Simulation summary

* silver tetrachloroaurate (AgAuCl4) [C2/c, #15], 2D sheet, 1L: DFT (r2SCAN) electron affinity 5.78 eV
* Pb2Sn2SSe3 [P4mm], (110) surface, 14.9 Å film: DFT (PBEsol) electron affinity 3.83 eV
* TlCsF2 [C2/m, #12], (0 0 1) surface plane, d_slab = 10.8 Å: DFT (r2SCAN) electron affinity 1.52 eV
* chromium(II) bromide (CrBr2) [P42/mnm, #136], (0 0 1) surface plane, d_slab = 7.5 Å: DFT (r2SCAN) electron affinity 5.24 eV
* Cu2SiSe3 [Imm2, #44], (1 0 0) surface plane, d_slab = 11.7 Å: r2SCAN+D3(BJ)-ATM electron affinity 4.74 eV
* B5SbAs4 [R3m, #160], (11-20) surface plane, d_slab = 3.4 Å: DFT (r2SCAN) electron affinity 4.08 eV
* Ga2TeS [P63mc], sheet, 4 layers: DFT (LDA) (remark: doubtful) electron affinity 4.12 eV
* ThK4O4 [C2/m, #12], (0 1 0) surface plane, d_slab = 7.5 Å: hybrid DFT (HSE06) electron affinity 1.13 eV